Compound & Case & Method & Remark & Energy required for removal at the least strongly held site found, any ligands being taken from the surface [eV] \\
\hline
initially clean AlN(10$\bar{1}$0) with 4.3 adsorbed HCl molecules per nm² & removal of one surface atom as NH3(g), 0.93 nm^2 surface supercell & rev-vdW-DF2//r2SCAN+rVV10 & not checked against measurements; an upper bound & 6.00 \\
Si0.5Ge0.5(100)-(2×1), with one Cl on each dimer atom, after adsorbing 13.1 O per nm² & removal of one surface atom as GeCl(g), 1.23 nm² cell & RPBE//r2SCAN+rVV10 & not checked against measurements; a rebuilt layer, which a real surface needn't reach; an upper bound; one random arrangement of the alloy & 4.02 \\
initially clean GaAs(110) with 4.4 adsorbed HF molecules per nm² & removal of one surface atom as GaF3(g), 1.35 nm^2 surface supercell & HSE06//r2SCAN+rVV10 & not checked against measurements; an upper bound & 3.20 \\
initially bare amorphous InGaZnO4, after replacing 0.9 O per nm² by 2 Br each & removal of one surface atom as ZnBr2(g), 1.16 nm² cell & HSE06//r2SCAN+rVV10 & not checked against measurements; an upper bound; one patch of a glass that a learned potential made & 3.79 \\